ScY2Ge2 (1 0 0) surface (P4/mbm), 14.5 Å film
functional: r2SCAN
mean density of states in a window of roughly ±0.2 eV centred on EF: 0.726 states/eV per atom

Mo2Ti2N3 (1 0 0) surface (I4/mmm), 6.3 Å film
functional: PBEsol
mean density of states in a window of roughly ±0.2 eV centred on EF: 0.609 states/eV per atom

AlCuNi2 (1 0 0) surface (I4/mmm), 5.6 Å film
functional: HSE06
mean density of states in a window of roughly ±0.2 eV centred on EF: 0.242 states/eV per atom

Ga2AuPt (Pmc21)
functional: r2SCAN
mean density of states in a window of roughly ±0.2 eV centred on EF: 0.270 states/eV per atom

Hf5Fe4Cu (P4/mmm), (101) surface, 6.1 Å film
functional: PBEsol
mean density of states in a window of roughly ±0.2 eV centred on EF: 0.840 states/eV per atom

YScCu2Ga2 (P-3m1)
functional: r²SCAN+D3(BJ)-ATM
mean density of states in a window of roughly ±0.2 eV centred on EF: 0.384 states/eV per atom

Cu2NbZr3 (1 1 0) surface (P4/mmm), 9.3 Å film
functional: HSE06
mean density of states in a window of roughly ±0.2 eV centred on EF: 0.842 states/eV per atom

TaCrC2 (1 1 0) surface (P4/mmm), 4.3 Å film
functional: PBEsol
mean density of states in a window of roughly ±0.2 eV centred on EF: 0.675 states/eV per atom

HfZrBi (I4mm), (100) surface, 11.2 Å film
functional: HSE06
mean density of states in a window of roughly ±0.2 eV centred on EF: 0.649 states/eV per atom

PdCo3 (1 0 0) surface (I4/mmm), 3.6 Å film
functional: r²SCAN+rVV10
mean density of states in a window of roughly ±0.2 eV centred on EF: 0.770 states/eV per atom
spin polarisation in the vicinity of the Fermi level: -63.05 %
maximum site-projected spin moment: 2.120 μB

YNb2O6 (C2/m), (010) surface, 3.8 Å film
functional: r²SCAN+D3(BJ)
mean density of states in a window of roughly ±0.2 eV centred on EF: 0.329 states/eV per atom

Nb2FeGa3 (P63/mmc), (10-10) surface, 13.1 Å film
functional: HISS
mean density of states in a window of roughly ±0.2 eV centred on EF: 0.281 states/eV per atom
spin polarisation in the vicinity of the Fermi level: 2.30 %
maximum site-projected spin moment: 2.899 μB

BiAgMg (1 1 0) surface (F-43m), 21.1 Å film
functional: r²SCAN+SOC
mean density of states in a window of roughly ±0.2 eV centred on EF: 0.132 states/eV per atom

NbPd2, (110) film, about 9 Å thick
functional: vdW-DF3-opt1
mean density of states in a window of roughly ±0.2 eV centred on EF: 0.809 states/eV per atom

AuNb (Cmme)
functional: r²SCAN+D3(BJ)
mean density of states in a window of roughly ±0.2 eV centred on EF: 0.618 states/eV per atom
Fermi-surface average of vF: 5.358 10⁵ m/s

ZnTi2O (0 0 1) surface (Cmcm), 6.2 Å film
functional: v2-sregTM
mean density of states in a window of roughly ±0.2 eV centred on EF: 0.758 states/eV per atom

Al3CuCo2 (P4/mmm)
functional: SOGGA
mean density of states in a window of roughly ±0.2 eV centred on EF: 0.399 states/eV per atom

AgRu2Y4, thin (0001)-oriented layer, about 8 Å thick (on the ordered crystal's own axes)
functional: PBEsol
mean density of states in a window of roughly ±0.2 eV centred on EF: 0.567 states/eV per atom

Sn3IrLa3Ge2 (10-10) surface (P-62m), 6.6 Å film
functional: r2SCAN
mean density of states in a window of roughly ±0.2 eV centred on EF: 0.541 states/eV per atom

CoRh2W, thin (100)-oriented layer, about 8 Å thick ({0001} on the underlying hexagonal axes), with Mo for the outermost Co
functional: HSE06
mean density of states in a window of roughly ±0.2 eV centred on EF: 0.533 states/eV per atom
spin polarisation in the vicinity of the Fermi level: -0.86 %
maximum site-projected spin moment: 2.061 μB

Pd2YGe2 (1 0 0) surface (I4/mmm), 6.3 Å film
functional: r2SCAN
mean density of states in a window of roughly ±0.2 eV centred on EF: 0.757 states/eV per atom

La2O (P4/mmm)
functional: HSE06
mean density of states in a window of roughly ±0.2 eV centred on EF: 0.798 states/eV per atom
Fermi-surface average of vF: 4.711 10⁵ m/s

VW2Cr3 (P4/mmm), (101) surface, 11.2 Å film
functional: OFR2
mean density of states in a window of roughly ±0.2 eV centred on EF: 0.796 states/eV per atom

PdRhLa2Ge4 (1 1 0) surface (Amm2), 4.6 Å film
functional: PBEsol
mean density of states in a window of roughly ±0.2 eV centred on EF: 0.693 states/eV per atom